Simulation summary

compound & system & method & remark & separation between the Ca under attack and the departing O [angstrom] & distance between the attacked Ca and the N of the molecule [angstrom] & separation between the incoming molecule's N and the transferred H [angstrom] & O(leaving)–H(transferred) distance [angstrom] \\
\hline
CaMgSi2O6 in non-crystalline form & reaction Ca-O + NH3 → Ca-NH2 + H-O of one molecule with one Ca-O bond, at one 2.38 Å bond picked for a low transition state, with the attacked Ca bonded to 5 O, and the leaving O to 1 Si and 3 Ca at angles of 112°, 118° and 136° to the bond, in the product & r2SCAN+rVV10 & a learned potential made the glass; other bonds change too & 3.37 & 2.27 & 2.97 & 0.99 \\